First-principles data

acetylacetone (enol) adsorbed on bare wurtzite ZnO(10-10), molecular adsorbate, areal density 0.75 nm⁻²
functional: r2SCAN+rVV10
remark: at best metastable, as a reacted form is lower in r2SCAN+rVV10
largest O-H bond length change upon adsorption: -0.047 Å